DFT results

Ir(hfac)(CO)₂* → Ir(hfac)(CO)* + CO* on Ir(211) with 7.7 O atoms nm⁻² preadsorbed (1.82 nm² cell, hfac: hexafluoroacetylacetonate) was studied in RPBE//rev-vdW-DF2 (remark: the barrier may be far too high, as the path may not begin at the reactant's lowest pose), where its energy of the transition state relative to the gas-phase reactant equals 2.12 eV.

HCHO* → HCO* + H* on Mo(110) precovered with 10.7 F/nm² (lateral cell area: 1.12 nm²) was studied in RPBE//rev-vdW-DF2 (remark: the layer has a lower arrangement that the search missed; the layer rearranges into a higher form than its reference, and a lower one may exist; any barrier to entering the layer is left out), where its energy of the transition state relative to the gas-phase reactant equals -0.78 eV.